- CoZnSb6 in C2/m, monoclinic: r2SCAN+rVV10 maximum ρλ over the transport axes 49.6 ×10⁻¹⁶ Ω m²